amorphous InGaZnO4, In atom (bonded to 6 O at 2.12 to 2.27 Å), undefected host, quenched structure no. 8 by r²SCAN with semicore states (remark: such values missed their lab check, which had only other elements; a learned potential made the glass) => indium-115 quadrupolar coupling C_Q -185 MHz
thermal ALD of Mo on Mo(110) from MoO2Br2, then CO, doses: 10 Pa for 2 s then 100 Pa for 10 s, with 5 s purges by a mean-field microkinetic model on rev-vdW-DF2 (worse than guessing on published processes) (remark: this model missed its lab check; saturation is unsure, as dense layers rebuild the surface; no growth of Mo; that may be false, as this functional puts deposition too far uphill; not yet steady) => net number of Mo atoms deposited per unit area per cycle at 100 °C 0.00 atoms/nm²
dimer-reconstructed Si(100)-(2×1) surface with each dimer atom capped by one F, etch step (*Ge)(*Si)SiF2 → the surface without it + SiF2(g) (SiF2 leaving; once the site has reacted with 1 F2; Ge in place of one of the site's Si neighbours), periodic surface cell, 1.18 nm² in area by HSE06-D3(BJ)//r²SCAN+rVV10 with a ωB97M-V cluster correction (remark: r2SCAN+rVV10 missed its lab check on desorption) => overall reaction energy to the desorbed products 2.95 eV, desorption energy of the gaseous reaction product 0.42 eV
splitting of CCHCHCHCH(C)O* into co-products CHCHCHC* and CCHO* on the (10-11) face of ruthenium by rev-vdW-DF2 (remark: this method missed its lab check) => intrinsic activation energy of the surface step, from the adsorbed reactant 0.41 eV
amorphous SiO2 with 4.1 OH per nm², reaction OH* + EtSH → SEt* + H2O (EtSH = ethanethiol), 1.45 nm² cell, gas at 10 Pa by transition-state theory on rev-vdW-DF2//r²SCAN+rVV10 (remark: this method missed its lab check on sticking probabilities; one patch of a glass that a learned potential made; the slab has a lower form) => Arrhenius activation energy for reaction from the adsorbed state (250 °C) 1.76 eV, log10 of the rate constant from the adsorbed state in s⁻¹ at 250 °C -5.5, log10 kr (reverse reaction, kr in s⁻¹) at 250 °C 7.3, log10 of the reaction probability per surface collision at 250 °C -15.1
Si–O bond cleavage in Si(OH)3-OSi(OH)3 (a cluster model of SiO2) by HF2⁻ in aqueous solution, no further explicit waters, etchant at 1 mol/L, associative path by DLPNO-CCSD(T)/CBS//B3LYP-D4 plus ωB97M-V/SMD solvation (remark: this method missed its lab check; with so few waters the separated reactants lie too high, so the etchant seems too reactive) => effective activation Gibbs energy at 25 °C (maximum rise above the lowest preceding minimum, reactants included) 40.9 kJ/mol, log10 of the reaction rate per bond in 1/s from the Eyring equation at 25 °C with 1 M etchant 5.6
Cl-adsorbed β-Si3N4(10-10) (1.5 atoms/nm² added to the pristine surface), periodic surface cell, 1.32 nm² in area by RPBE//r²SCAN+rVV10 (remark: a rebuilt layer, which a real surface needn't reach) => change in the vacuum level from the unmodified surface, with potentials aligned deep in the slab -0.20 eV
Al2O3 (amorphous, 7.2 surface OH per nm²), surface O atom (bonded to 3 Al; 3.0 Å below the adsorbate-free surface's top heavy atom) beside reacted HBr (split into Br (with no bond to the surface) and H (on O)), adsorbed at an areal density of 0.90/nm² by r²SCAN+rVV10 (remark: one small patch, and a learned potential made the glass; the surface is metastable, as it has a lower form; other products may be lower) => shortest O–Al bond 1.74 Å, largest bonded O–Al distance 1.87 Å